With r2SCAN+SOC, we obtain for a (1 0 0)-oriented surface of zirconium ruthenium silicide (ZrRu2Si2) (I4/mmm) (6.1 Å film) a density of states N(E) averaged over approximately EF ± 0.2 eV of 0.608 states/eV per atom.
With HSE06, we obtain for a (100) film of TiSiSb (about 9 Å thick (on the ordered crystal's own axes), with Hf for the outermost Ti) a density of states N(E) averaged over approximately EF ± 0.2 eV of 0.503 states/eV per atom.
Calculations on the (100) surface of Ir2Si (Pnma) (5.3 Å film) with r2SCAN+SOC (remark: doubtful) yield a density of states N(E) averaged over approximately EF ± 0.2 eV of 0.795 states/eV per atom.
With r2SCAN, we obtain for a (1 0 0)-oriented surface of VNi2Ga intermetallic (I4/mmm) (5.9 Å film) a density of states N(E) averaged over approximately EF ± 0.2 eV of 0.899 states/eV per atom.